Calculated properties

When the (100) surface plane of matlockite (PbFCl) (P4/nmm) (8.1 Å film) is calculated with DFT-LDA (remark: doubtful: it includes the strain energy of another functional's geometry), the surface energy γ is 0.42 J/m².

We ran GGA-PBE on In2AlGaO6 (Pm) and found that its density is 6.045 g cm⁻³, its avg. NN distance rNN is 1.973 Å, its unit cell dimension a is 5.742 Å, its unit-cell edge length b is 3.313 Å, its c-axis lattice parameter is 6.391 Å and its conventional unit-cell parameter β is 107.4 deg.